compound & symmetry & theory & result \\
\hline
Cd5ZnTe2S2Se2 & Cm & PET-OMat-S (machine-learned potential) & transverse speed of sound in a polycrystal 1.757 km/s; elastic Debye temperature 190.2 K \\
monoclinic Cs$_{5}$HBr$_{3}$F & Cm & DFT-PBEsol & transverse speed of sound in a polycrystal 1.167 km/s; elastic Debye temperature 114.0 K; hole mass (harmonic mean over directions) 1.529 m_e \\
monoclinic Ca$_{3}$Sr$_{3}$GeO$_{8}$ & C2/m & SevenNet-0+D3(BJ) (machine-learned potential) & transverse speed of sound in a polycrystal 3.654 km/s; elastic Debye temperature 486.4 K \\
Lu3ScIn4 & I4/mmm & PET-MAD-S 1.6 (machine-learned potential) & transverse speed of sound in a polycrystal 1.960 km/s; elastic Debye temperature 224.2 K \\
triclinic BiSbNb$_{2}$O$_{8}$ & P-1 & SevenNet-l3i5+D3(BJ) (machine-learned potential) & transverse speed of sound in a polycrystal 2.498 km/s; elastic Debye temperature 344.7 K \\
Hf2Nb7 & C2/m & DFT-PBEsol & transverse speed of sound in a polycrystal 1.915 km/s; elastic Debye temperature 244.7 K \\
Pt4AlGa3Ge4 & P-43m & PET-MAD-S 1.6 (machine-learned potential) & transverse speed of sound in a polycrystal 1.411 km/s; elastic Debye temperature 183.5 K \\
GaAl2BN4 & P3m1 & DFT-PBEsol & transverse speed of sound in a polycrystal 4.734 km/s; elastic Debye temperature 742.5 K \\
BeAl2Te3Se & P1 & DFT-PBEsol & transverse speed of sound in a polycrystal 2.315 km/s; elastic Debye temperature 256.2 K \\
monoclinic Cd$_{2}$Cs$_{2}$BrCl$_{5}$ & Cm & DFT-PBEsol & transverse speed of sound in a polycrystal 1.551 km/s; elastic Debye temperature 168.4 K \\
orthorhombic Rh$_{3}$Ni$_{3}$Sc$_{2}$B$_{4}$ & Cmmm & hybrid DFT (HSE06) & transverse speed of sound in a polycrystal 4.121 km/s; elastic Debye temperature 605.7 K \\
monoclinic Sn$_{2}$Be$_{2}$P$_{3}$As & C2 & DFT-PBEsol & transverse speed of sound in a polycrystal 3.345 km/s; elastic Debye temperature 406.0 K \\
B5N3PAs & Imm2 & GFN1-xTB (tight binding) & transverse speed of sound in a polycrystal 7.152 km/s; elastic Debye temperature 1156 K \\
monoclinic Sn$_{2}$Li$_{2}$NaCsS$_{4}$ & Cm & DFT-PBEsol & transverse speed of sound in a polycrystal 1.147 km/s; elastic Debye temperature 128.2 K \\
tetragonal PdAgNi$_{2}$Ti$_{8}$ & I4/mmm & EAM (force field) & transverse speed of sound in a polycrystal 2.387 km/s; elastic Debye temperature 314.7 K \\
orthorhombic Au$_{4}$Sr$_{4}$AsP$_{3}$ & Imm2 & DFT-PBEsol & transverse speed of sound in a polycrystal 1.755 km/s; elastic Debye temperature 201.4 K \\